First-principles data

| Crystal | Symmetry | Method | Remark | Energy relative to the composition-weighted average of Ag$_3$SbO$_4$ and Li$_3$SbO$_4$ in their P$\bar{4}$3n forms [meV/atom] |
|---|---|---|---|---|
| rhombohedral Li$_3$Ag$_3$Sb$_2$O$_8$ | R3 | MACE-MPA-0 (machine-learned potential) | doubtful: the cell and its end members may not have kept one structure | 25.55 |